| Compound | Space group | System | Functional | E_surf [J/m2] |
|---|---|---|---|---|
| AlGaInN3(11-20) | P3m1 | 6.1 Å thick film | PET-OMat-S+D3(BJ) (machine-learned potential) | 2.0 |